TaSnSe₂S₂, two-dimensional (2D) nanosheet / DFT (PBEsol) / density of states within about 0.2 eV of the Fermi level: 0.475 states/eV per atom